Simulation summary

InAl4AsPSb3 (space group P1), P1 order with 80% unlike pairs
functional: MS1
volume: 27.2 Å³ per atom

PtSnO4 (space group P2/m)
functional: SevenNet-l3i5 (machine-learned potential)
remark: doubtful; without LO-TO splitting
top optical phonon: 711 cm⁻¹

C4N5S3 (space group P-1), 4 GPa
functional: optB88-vdW
density of states within about 0.4 eV of the Fermi level: 0.152 states/eV per atom

Ni3Ru3Mo2 (space group P-6m2)
functional: PET-OMat-S (machine-learned potential)
lowest optical phonon at the zone centre (negative if imaginary): 92.12 cm⁻¹